Simulation summary

Within r2SCAN+rVV10, a single Ru adatom on the Ta(110) surface whose outermost layer is one-quarter Zr (remark: the slab's magnetism may be an artefact; the added element's arrangement is assumed) is found to have a distance to the nearest Ta atom (at its lowest site) of 2.43 Å, a height above the clean surface's outermost atom (at its lowest site) of 1.38 Å, a Bader charge (at its lowest site) of -1.12 e and a magnitude of its Hirshfeld spin moment (at its lowest site) of 0.00 μB.